Calculated properties

According to PBE, orthorhombic Hf1 O5 Se3 Ta3 (Pmm2, no. 25) (remark: doubtful: it includes the strain energy of another functional's geometry) has an E_mix (ref. HfTa3O8 and HfTa3Se8, both Pmmm) of 95.88 meV atom⁻¹.